Simulation summary

ZrNCl (R-3m), at 4.5 GPa by PET-OMat-S+D3(BJ) (machine-learned potential) → lattice thermal conductivity (κxx + κyy + κzz)/3 at 300 K 15.08 W/m-K, phonon thermal conductivity κph in the plane normal to c at 300 K 20.57 W/m-K, κL,c(300 K) 4.107 W/m-K, average lattice thermal conductivity of the isotopically pure crystal at 300 K 16.17 W/m-K
LaRu2P2 (I4/mmm) by DFT (r2SCAN) → near-Fermi-level density of states (DOS, window half-width ≈ 0.2 eV) 0.520 states/eV per atom, free-carrier plasma energy averaged over all directions 4.357 eV, bare in-plane plasma frequency ωp,ab 3.887 eV, unscreened plasma frequency along c 5.170 eV, bulk resistivity × MFP, directional mean 13.78 10⁻¹⁶ Ω m², in-plane ρ0 × λ (⊥ c) 18.55 10⁻¹⁶ Ω m²